Calculated properties

compound	system	functional	remark	shortest bond from adsorbate As to surface Co [Å]
AsH3 adsorbed on bare Co(0001)	coverage 1.19 per nm², intact	RPBE	at best metastable, as a reacted form is lower in r2SCAN+rVV10	2.37